At the DFT-PBEsol level, lithium orthotantalate (space group C2/m, no. 12) shows a shortest distance from Ta to its first shell of neighbours of 1.943 Å and a longest distance from Ta to its first shell of neighbours of 2.025 Å.